DFT results

Q: What does PBE0-D3(BJ)/SMD//B3LYP-D4 give for hydrolysis of the Si–N bond in the silicon nitride cluster model Si(NH2)2F-NHSiH3 by water in aqueous solution (1 further explicit water, in pure water, associative path) (remark: this method missed its lab check; ωB97M-V's Si-N barriers are far below those from measured etch rates)?
A: The activation free energy at 25 °C (largest rise from the reactants or any earlier minimum) is 64.8 kJ/mol and the log10 of the Eyring rate constant per bond (s⁻¹) in pure water at 25 °C is 1.4.

Task: estimate the LC-ωPBE-D3(BJ)/SMD//B3LYP-D4 result for the aqueous cleavage of the Ga-N bond of Ga(OH)2(H2O)-NHGa(OH)2(H2O) (a cluster model of GaN) by NH2OH (by its O) (1 M etchant, 3 more waters treated explicitly, bond from the metal to the incoming group forms first) (remark: this method missed its lab check; the metal has fewer neighbors than in many solids, so may react far more easily than its film; the metal may hold too few waters; ωB97M-V's barriers on metals are below measured ones; forms with a further bridge, which can be much lower, were left out).
Answer: activation free energy at 25 °C (largest rise from the reactants or any earlier minimum) 67.1 kJ/mol and log10 of the Eyring rate constant per bond (s⁻¹) at 25 °C and 1 M etchant 1.0

Q: What does LC-ωPBE-D3(BJ)/SMD//B3LYP-D4 give for Ge–O bond cleavage in Ge(OH)3-OGe(OH)3 (a cluster model of GeO2) by Cl⁻ in aqueous solution (associative attack at 1 molar etchant, with 3 more water molecules included explicitly) (remark: this method missed its lab check)?
A: The activation free energy at 25 °C (largest rise from the reactants or any earlier minimum) is 72.8 kJ/mol and the log10 of the Eyring rate constant per bond (s⁻¹) at 25 °C and 1 M etchant is 0.0.

Task: estimate the PBE0-D3(BJ)/SMD//B3LYP-D4 result for aqueous-phase Si–F bond breaking induced by the OH⁻ ion in SiH(SiH3)2–F (model cluster for halogen-etched silicon) (associative attack at 1 molar etchant, with 3 more water molecules included explicitly) (remark: this method missed its lab check; rough, as its top isn't a saddle).
Answer: activation free energy at 25 °C (largest rise from the reactants or any earlier minimum) 38.0 kJ/mol and log10 of the Eyring rate constant per bond (s⁻¹) at 25 °C and 1 M etchant 6.1

Task: estimate the PBE0-D3(BJ)/SMD//B3LYP-D4 result for hydrolysis of the Si–N bond in the silicon nitride cluster model Si(NH2)2(OH)-NHSiH3 by water in aqueous solution (associative route in pure H₂O, 3 explicit waters in addition to the reactants) (remark: this method missed its lab check; ωB97M-V's Si-N barriers are far below those from measured etch rates).
Answer: activation free energy at 25 °C (largest rise from the reactants or any earlier minimum) 59.3 kJ/mol and log10 of the Eyring rate constant per bond (s⁻¹) in pure water at 25 °C 2.4

Task: estimate the LC-ωPBE-D3(BJ)/SMD//B3LYP-D4 result for Si–O bond cleavage by aqueous F⁻ in SiF3-OGe(OH)3 (a cluster model of SiGe oxide) (associative attack at 1 molar etchant, with 3 more water molecules included explicitly) (remark: this method missed its lab check).
Answer: activation free energy at 25 °C (largest rise from the reactants or any earlier minimum) 35.6 kJ/mol and log10 of the Eyring rate constant per bond (s⁻¹) at 25 °C and 1 M etchant 6.6

Q: What does ωB97M-V/SMD//B3LYP-D4 give for the aqueous cleavage of the B-N bond of B(OH)2-NHSiH3 (a cluster model of SiBN) by HF (3 further explicit waters, etchant at 1 mol/L, associative path) (remark: this method missed its lab check)?
A: The activation free energy at 25 °C (largest rise from the reactants or any earlier minimum) is 72.1 kJ/mol, the log10 of the Eyring rate constant per bond (s⁻¹) at 25 °C and 1 M etchant is 0.2 and the decimal logarithm of the second-order Eyring rate coefficient per bond in dm³ mol⁻¹ s⁻¹ at 25 °C and infinite dilution is 0.2.

Q: What does r²SCAN-D4/SMD//B3LYP-D4 give for the aqueous cleavage of the Si-O bond of C8H24O4Si4 (SMILES C[Si]1(C)O[Si](C)(C)O[Si:1](C)(C)[O:2][Si](C)(C)O1, between its mapped atoms) by acid hydrolysis with H3O⁺ (3 further explicit waters, etchant at 1 mol/L, associative path) (remark: this method missed its lab check; probably too high, as the hydronium must stay beside the bond)?
A: The activation free energy at 25 °C (largest rise from the reactants or any earlier minimum) is 99.7 kJ/mol and the log10 of the Eyring rate constant per bond (s⁻¹) at 25 °C and 1 M etchant is -4.7.

Task: estimate the ωB97M-V/C-PCM//B3LYP-D4 result for the aqueous cleavage of the Si-O bond of SiF3-OSiH3 (a cluster model of SiO2) by F⁻ with NH4⁺ (3 further explicit waters, etchant at 1 mol/L, its parts already together, associative path) (remark: this method missed its lab check).
Answer: activation free energy at 25 °C (largest rise from the reactants or any earlier minimum) 39.0 kJ/mol and log10 of the Eyring rate constant per bond (s⁻¹) at 25 °C and 1 M preassociated etchant 6.0

Task: estimate the LC-ωPBE-D3(BJ)/SMD//B3LYP-D4 result for OH⁻-mediated Si–Ge bond breaking with N(CH3)4⁺ participation in the SiGe model compound Si(GeH3)(OH)2-GeH3 in water (associative mechanism, 3 additional explicit waters, preformed etchant complex at 1 mol/L) (remark: this method missed its lab check; ωB97M-V's barriers for Ge and SiGe are far above those from measured etch rates).
Answer: activation free energy at 25 °C (largest rise from the reactants or any earlier minimum) 54.4 kJ/mol and log10 of the Eyring rate constant per bond (s⁻¹) at 25 °C and 1 M preassociated etchant 3.3

Q: What does r²SCAN-D4/SMD//B3LYP-D4 give for the aqueous cleavage of the Ge-Si bond of GeH2-Si on an edge of a ten-atom cage cut from silicon and capped with H, as on a (100) face, with Si elsewhere (a cluster model of SiGe) by HF (adduct-free direct pathway, 1 M etchant, 3 added explicit waters) (remark: this method missed its lab check; ωB97M-V's barriers for Ge and SiGe are far above those from measured etch rates)?
A: The activation free energy at 25 °C (largest rise from the reactants or any earlier minimum) is 167.7 kJ/mol and the log10 of the Eyring rate constant per bond (s⁻¹) at 25 °C and 1 M etchant is -16.6.

Q: What does r²SCAN-D4/SMD//B3LYP-D4 give for the aqueous cleavage of the Si-O bond of Si(OSi(OH)3)2F-OSi(OH)3 (a cluster model of SiO2) by H3PO4 (associative attack at 1 molar etchant, with 3 more water molecules included explicitly) (remark: this method missed its lab check)?
A: The activation free energy at 25 °C (largest rise from the reactants or any earlier minimum) is 70.1 kJ/mol and the log10 of the Eyring rate constant per bond (s⁻¹) at 25 °C and 1 M etchant is 0.5.

Q: What does r²SCAN-D4/SMD//B3LYP-D4 give for the reaction of H3PO4(aq) with the low-k SiOCH model cluster Si(OSiH3)3-CH3 that cleaves the Si–C bond (adduct-free direct pathway, 1 M etchant, 3 added explicit waters) (remark: this method missed its lab check)?
A: The activation free energy at 25 °C (largest rise from the reactants or any earlier minimum) is 175.5 kJ/mol and the log10 of the Eyring rate constant per bond (s⁻¹) at 25 °C and 1 M etchant is -18.0.

Q: What does ωB97M-V/SMD//B3LYP-D4 give for the aqueous reaction of water with the SiGe model cluster SiH2(OH)-Ge(SiH3)3 that breaks the Si–Ge bond (associative route in pure H₂O, 3 explicit waters in addition to the reactants) (remark: this method missed its lab check; ωB97M-V's barriers for Ge and SiGe are far above those from measured etch rates)?
A: The activation free energy at 25 °C (largest rise from the reactants or any earlier minimum) is 55.1 kJ/mol and the log10 of the Eyring rate constant per bond (s⁻¹) in pure water at 25 °C is 3.1.

Task: estimate the LC-ωPBE-D3(BJ)/SMD//B3LYP-D4 result for the aqueous cleavage of the Si-N bond of Si(NH2)F2-NHSiH3 (a cluster model of silicon nitride) by HF with H3O⁺ (3 further explicit waters, etchant at 1 mol/L, its parts already together, associative path) (remark: this method missed its lab check; probably overstates the barrier, as another protonated group would leave first; ωB97M-V's Si-N barriers are far below those from measured etch rates).
Answer: Δ‡G at 25 °C (greatest increase from the reactants or any preceding local minimum, counting those off the path) 53.7 kJ/mol and log10 of the Eyring rate constant per bond (s⁻¹) at 25 °C and 1 M preassociated etchant 3.4

Q: What does ωB97M-V/SMD//B3LYP-D4 give for the nucleophilic cleavage by F⁻ of the Si–N bond in the SiF3-NHSiH3 cluster model of Si3N4 in aqueous media (1 further explicit water, etchant at 1 mol/L, associative path) (remark: this method missed its lab check; another path, with a much lower barrier, may be taken instead; with so few waters the separated reactants lie too high, so the etchant seems too reactive; ωB97M-V's Si-N barriers are far below those from measured etch rates)?
A: The activation free energy at 25 °C (largest rise from the reactants or any earlier minimum) is 70.5 kJ/mol and the log10 of the Eyring rate constant per bond (s⁻¹) at 25 °C and 1 M etchant is 0.4.

Q: What does ωB97M-V/SMD//B3LYP-D4 give for the attack of H2SO4 on Sn(CH3)(OH)2-OSn(OH)2CH3 (a cluster representing a tin-oxo resist) that breaks the Sn–O bond in water (3 extra explicit H2O, [preassociated etchant] = 1 M, via initial coordination of the entering group to the metal) (remark: this method missed its lab check; the metal has fewer neighbors than in many solids, so may react far more easily than its film; the metal may hold too few waters; ωB97M-V's barriers on metals are below measured ones; forms with a further bridge, which can be much lower, were left out)?
A: The activation free energy at 25 °C (largest rise from the reactants or any earlier minimum) is 30.7 kJ/mol and the log10 of the Eyring rate constant per bond (s⁻¹) at 25 °C and 1 M preassociated etchant is 7.4.

Task: estimate the LC-ωPBE-D3(BJ)/SMD//B3LYP-D4 result for the Ge(OSiH3)2(SiH3)-SiH3 + CH3C(O)OOH reaction in water (Ge–Si bond oxidation, cluster model of SiGe under native oxide) (1 M etchant, +3 explicit H2O, multi-step oxidation) (remark: this method missed its lab check; ωB97M-V's barriers for Ge and SiGe are far above those from measured etch rates).
Answer: activation free energy at 25 °C (largest rise from the reactants or any earlier minimum) 97.1 kJ/mol and log10 of the Eyring rate constant per bond (s⁻¹) at 25 °C and 1 M etchant -4.2

Q: What does ωB97M-V/C-PCM//B3LYP-D4 give for the aqueous cleavage of the Si-Ge bond of SiH2(OH)-GeH3 (a cluster model of SiGe) by OH⁻ (3 further explicit waters, etchant at 1 mol/L, associative path) (remark: this method missed its lab check; ωB97M-V's barriers for Ge and SiGe are far above those from measured etch rates)?
A: The activation free energy at 25 °C (largest rise from the reactants or any earlier minimum) is 54.8 kJ/mol and the log10 of the Eyring rate constant per bond (s⁻¹) at 25 °C and 1 M etchant is 3.2.

Task: estimate the ωB97M-V/SMD//B3LYP-D4 result for the aqueous cleavage of the Ga-N bond of Ga(OH)2(H2O)-NHGa(OH)2(H2O) (a cluster model of GaN) by HO2⁻ (keeping its O-O bond) (3 further explicit waters, etchant at 1 mol/L, a path on which the metal first binds the new group) (remark: this method missed its lab check; the metal has fewer neighbors than in many solids, so may react far more easily than its film; the metal may hold too few waters; ωB97M-V's barriers on metals are below measured ones; forms with a further bridge, which can be much lower, were left out).
Answer: activation free energy at 25 °C (largest rise from the reactants or any earlier minimum) 71.3 kJ/mol and log10 of the Eyring rate constant per bond (s⁻¹) at 25 °C and 1 M etchant 0.3

Q: What does ωB97M-V/C-PCM//B3LYP-D4 give for the aqueous cleavage of the Si-Si bond of Si(OSiH3)(SiH3)2-SiH3 (a cluster model of silicon under its native oxide) by HF2⁻ (3 further explicit waters, etchant at 1 mol/L, direct path with no adduct) (remark: this method missed its lab check; B3LYP-D4 and ωB97M-V disagree, so the saddle may be misplaced; a lower path may exist)?
A: The activation free energy at 25 °C (largest rise from the reactants or any earlier minimum) is 100.7 kJ/mol and the log10 of the Eyring rate constant per bond (s⁻¹) at 25 °C and 1 M etchant is -4.8.

Q: What does LC-ωPBE-D3(BJ)/SMD//B3LYP-D4 give for H3PO4-mediated Si–N bond scission in the SiCN model cluster Si(CH3)2(NH2)-NHSiH3 in water (associative attack at 1 molar etchant, with 3 more water molecules included explicitly) (remark: this method missed its lab check; ωB97M-V's Si-N barriers are far below those from measured etch rates)?
A: The activation free energy at 25 °C (largest rise from the reactants or any earlier minimum) is 30.9 kJ/mol and the log10 of the Eyring rate constant per bond (s⁻¹) at 25 °C and 1 M etchant is 7.4.

Q: What does ωB97M-V/SMD//B3LYP-D4 give for the aqueous cleavage of the Si-O bond of Si(OSiH3)(OH)2-OSiH3 (a cluster model of SiO2) by water (helped by NH4⁺) (3 further explicit waters, etchant at 1 mol/L, associative path) (remark: this method missed its lab check)?
A: The activation free energy at 25 °C (largest rise from the reactants or any earlier minimum) is 92.7 kJ/mol, the log10 of the Eyring rate constant per bond (s⁻¹) at 25 °C and 1 M etchant is -3.4 and the decimal logarithm of the second-order Eyring rate coefficient per bond in dm³ mol⁻¹ s⁻¹ at 25 °C and infinite dilution is -3.4.

Task: estimate the r²SCAN-D4/SMD//B3LYP-D4 result for the Si–C bond-breaking reaction of Si(CH2SiH3)(OH)2-CH2SiH3 (a cluster modeling SiC or SiCO) with HF2⁻ in water (associative attack at 1 molar etchant, with 3 more water molecules included explicitly) (remark: this method missed its lab check).
Answer: activation free energy at 25 °C (largest rise from the reactants or any earlier minimum) 135.5 kJ/mol and log10 of the Eyring rate constant per bond (s⁻¹) at 25 °C and 1 M etchant -10.9